DFT results

Within the Boltzmann equation for a metal (on r2SCAN's electron-phonon coupling, with PBEsol's spin-orbit correction), YPt2B2C (I4/mmm) is found to have an electronic mean free path ℓ at T = 300 K from r²SCAN, with any spin–orbit coupling correction included of 3.3 nm, a ρph(300 K) of 50.75 μΩ-cm, a r2SCAN square-wire resistivity ρ (w = 8 nm, T = 300 K, any SOC correction included) of 68.9 μΩ-cm, a Drude relaxation time at 300 K (r2SCAN, with any spin-orbit correction) of 4.1 fs, a resistivity anisotropy ρ_max/ρ_min (r2SCAN, with any spin-orbit correction) of 1.18 and a phonon-limited resistivity at 300 K along the most conductive direction (r2SCAN, with any spin-orbit correction) of 48.19 μΩ-cm.

MgSn2As2 (R-3m) was studied in the Boltzmann equation for a metal (on r2SCAN's electron-phonon coupling, with PBEsol's spin-orbit correction), where its electronic mean free path ℓ at T = 300 K from r²SCAN, with any spin–orbit coupling correction included equals 7.7 nm, its ρph(300 K) equals 39.47 μΩ-cm, its r2SCAN square-wire resistivity ρ (w = 8 nm, T = 300 K, any SOC correction included) equals 63.6 μΩ-cm, its Drude relaxation time at 300 K (r2SCAN, with any spin-orbit correction) equals 9.8 fs, its resistivity anisotropy ρ_max/ρ_min (r2SCAN, with any spin-orbit correction) equals 1.34 and its phonon-limited resistivity at 300 K along the most conductive direction (r2SCAN, with any spin-orbit correction) equals 36.13 μΩ-cm.

TaB (Cmcm) was studied in the Boltzmann equation for a metal (on r2SCAN's electron-phonon coupling, with PBEsol's spin-orbit correction), where its electronic mean free path ℓ at T = 300 K from r²SCAN, with any spin–orbit coupling correction included equals 16.5 nm, its r2SCAN electron-phonon resistivity at 300 K, SOC-corrected where applicable equals 11.14 μΩ-cm, its r2SCAN square-wire resistivity ρ (w = 8 nm, T = 300 K, any SOC correction included) equals 26.0 μΩ-cm, its Drude relaxation time at 300 K (r2SCAN, with any spin-orbit correction) equals 21.0 fs, its resistivity anisotropy ρ_max/ρ_min (r2SCAN, with any spin-orbit correction) equals 1.48 and its phonon-limited resistivity at 300 K along the most conductive direction (r2SCAN, with any spin-orbit correction) equals 9.93 μΩ-cm.

D019 InTi3 (P63/mmc) was studied in phonons alone in r2SCAN, at 300 K, where its electronic mean free path ℓ at T = 300 K from r²SCAN, with any spin–orbit coupling correction included equals 4.1 nm and its r2SCAN electron-phonon resistivity at 300 K, SOC-corrected where applicable equals 72.29 μΩ-cm.